Simulation summary

a-InGaZnO4 (cooling rate 3 K/ps), O atom (neighbours Ga at 1.78 Å (which has 4 O), Zn at 1.92 Å (4 O), Zn at 1.95 Å (5 O); 2.55 Å from the defect) at an O vacancy holding one H (charge -1; as H on metal; the missing O was bonded to 2 In, 1 Ga and 1 Zn; nearest metals Zn at 1.7 Å, Ga at 1.7 Å, In at 2.0 Å, In at 2.3 Å and Zn at 3.2 Å)
functional: HSE06 ΔSCF on r2SCAN geometries
remark: not checked against measurements; a learned potential made the glass; it may ionize in a larger cell; metals trap two of the electrons, and in HSE06 such forms are almost never as stable as charge +1; without the cell's charged background, about 0.2 eV higher per unit of positive charge
ΔBE(O 1s) relative to the O mean in the defect-free film: -0.59 eV